DFT results

Compound; Space group; System; Functional; Isotropic ¹³C hyperfine coupling constant [MHz]; Anisotropic ¹³C HFC A_aniso (A∥ = A_iso + 2A_aniso) [MHz]; Voronoi spin population of the atom [electrons]
4H-SiC; P6_3mc; Be substituting for Si (BeSi), 4H polytype, charge 0, spin 1, on the hexagonal site of Si, about Cs symmetry, nucleus: C with 4 Si at 1.89 to 1.91 Å, 3.01 Å from the atom with the most spin, mean of 2 alike; DD-PBE0 on HSE06 geometries; 4.05; 3.46; 0.063
diamond (C); -; pair made of Be on a lattice site and a lattice vacancy (BeC–VC), charge -2, spin 1, about C3v symmetry, nucleus: C with 3 C at 1.51 to 1.53 Å and 1 Be at 1.73 Å, 2.96 Å from the atom with the most spin, mean of 3 alike; DD-PBE0 on HSE06 geometries; 17.0; 3.45; 0.055